First-principles data

DFT-PBEsol predicts that Al2GaPAs2 in P3m1 (-2.4% biaxial strain in the (0001) plane) has an atomic volume of 21.2 Å3/atom.